Calculated properties

With PET-OMAD-S (machine-learned potential), we obtain for trigonal VAlC2 (P3m1) (+2% equibiaxial strain in (0001), other strain components zero) a strain energy of 12.80 meV atom⁻¹ and a mean in-plane stress σ∥ (positive = tensile) of 9.306 GPa. Calculations on tetragonal NbTiN2 (P4/mmm) (uniaxial strain ε = -1.6% along [001]) with PBEsol yield a strain energy of 5.318 meV atom⁻¹ and a σ (uniaxial, tension positive) of -11.31 GPa. With SevenNet-0 (machine-learned potential), we obtain for CoNiSi4 (R-3m) (+1% uniaxial strain along [1-100], other dimensions held) a strain energy of 0.710 meV atom⁻¹ and a σ (uniaxial, tension positive) of 1.727 GPa. With PET-MAD-S 1.6 (machine-learned potential), we obtain for orthorhombic W3Ge2Si4 (Fmm2) (biaxially strained by +0.8% in the (010) plane) a strain energy of 2.572 meV atom⁻¹ and a mean in-plane stress σ∥ (positive = tensile) of 3.745 GPa.